DFT results

Ca2MgCdAs2Cl2 (P3m1, No. 156) by r2SCAN => magnetic moment 0.00 μB/atom
ZnGeSiO5 (Pc, No. 7) by r2SCAN => magnetic moment 0.00 μB/atom